## In at the Σ9 symmetric tilt grain boundary with [1-10] tilt axis and (114) habit plane in fcc Cu, solute coverage of one atom per 1.08 nm²
RPBE results
remark: the same calculation in r2SCAN missed its lab check
segregation energy from a substitutional site in bulk Cu (negative if bound) (most stable site): -0.52 eV